Calculated properties

In8PAs6Sb (space group Fmm2), neutral In vacancy (next to 3 As and 1 Sb), 32-atom cell, from the pure elements
functional: DFT-r2SCAN
remark: doubtful
energy of formation: 3.3 eV

monoclinic intermetallic Nb3VCu8 (space group C2/m)
functional: DFT-r2SCAN
cell volume per atom: 13 A^3/atom